DFT results

| formula | system | theory | remark | segregation energy relative to the equivalent site in bulk NiAl (negative if bound), most stable site [eV] |
|---|---|---|---|---|
| P substituting for Ni at the Σ3 (111)[1-10] symmetric tilt grain boundary in CsCl-type NiAl | 1.76 solute atoms per nm² | DFT (PBEsol) | not checked against measurements | -1.34 |